hexagonal TiAs (P6₃/mmc), Ge dopant on an As site (site 1 of 2), sublattice concentration 1/16 / DFT (PBE) / unit cell dimension a: 3.651 Å / unit-cell parameter c: 12.12 Å / mean dopant–neighbour distance over the 6 closest atoms: 2.557 Å / volumetric strain based on volume per atom: 0.063 %
orthorhombic SnSi₃Ge₄ (Pmm2), As dopant on a Ge site (next to 2 Si and 2 Sn), 6.25% As substitution / r2SCAN meta-GGA / unit cell dimension a: 3.995 Å / lattice parameter b: 8.095 Å / unit-cell parameter c: 5.680 Å / mean dopant–neighbour distance over the 4 closest atoms: 2.547 Å / volumetric strain based on volume per atom: 0.146 %
triclinic Zr₈CN₇ (P1̄) / DFT (PBE) / unit cell dimension a: 3.261 Å / lattice parameter b: 5.648 Å / unit-cell parameter c: 10.80 Å
rhombohedral NaLiNb₂O₆ (R3) / DFT (PBE) / unit cell dimension a: 5.393 Å / unit-cell parameter c: 14.01 Å / mass density: 4.402 g/cm^3 / mean nearest-neighbour (NN) spacing: 1.960 Å / mean separation ⟨d⟩ between niobium and its 3 closest neighbors: 1.886 Å
vacancy-ordered double perovskite Rb₂TiCl₆ (Fm3̄m) / DFT (PBE) / unit cell dimension a: 10.23 Å / mass density: 2.677 g/cm^3 / mean nearest-neighbour (NN) spacing: 2.642 Å / min. internuclear distance: 2.362 Å; vs measured: a = 9.94 Å (K2PtCl6 type (J1_1)), density 2.92 g/cm³ (298 K)
trigonal Ga₃AsSb₂ (P3m1), Se dopant on a Sb site (site 2 of 2), sublattice concentration 1/8 / DFT (PBEsol) / unit cell dimension a: 4.216 Å / unit-cell parameter c: 10.32 Å / mean dopant–neighbour distance over the 4 closest atoms: 2.590 Å / volumetric strain based on volume per atom: -0.436 %
rhombohedral Bi₂FeAlO₆ (R3), Ru dopant on a Fe site, sublattice concentration 1/4 / DFT (PBEsol) (remark: not the ground state) / unit cell dimension a: 5.482 Å / unit-cell parameter c: 13.48 Å / mean dopant–neighbour distance over the 6 closest atoms: 2.025 Å / volumetric strain based on volume per atom: -0.239 %
trigonal TaGeSi (P3₂12) / DFT (PBEsol) / unit cell dimension a: 4.853 Å / unit-cell parameter c: 6.644 Å / mass density: 10.35 g/cm^3 / mean nearest-neighbour (NN) spacing: 2.608 Å / min. internuclear distance: 2.598 Å